Calculations on a surface Ru atom (bonded to 6 Al and 4 Ru, and to O of the adsorbate; 0.1 Å above the adsorbate-free surface's top heavy atom) beside intact adsorbed H2O2 on bare RuAl (110) substrate (1.00 nm⁻² coverage) with RPBE ΔSCF on r2SCAN+rVV10 geometries (remark: its lab check passed, but had no case like this; at best metastable, as a reacted form is lower) yield a Ru 3d5/2 core-level shift with respect to the substrate line of 0.15 eV.